DFT results

HSE06 predicts that the point defect Sc_C in diamond (carbon) (charge 0, spin 1/2, about Cs symmetry, nucleus: C with 3 C at 1.46 to 1.51 Å and 1 Sc at 1.86 Å, with the most spin, mean of 2 alike) has a principal ¹³C hyperfine value (smallest in size) of 6.25 MHz, a principal ¹³C hyperfine value (middle in size) of 6.50 MHz, a principal ¹³C hyperfine value (largest in size) of 127 MHz and a core-polarization part of the isotropic ¹³C hyperfine coupling of -48.2 MHz.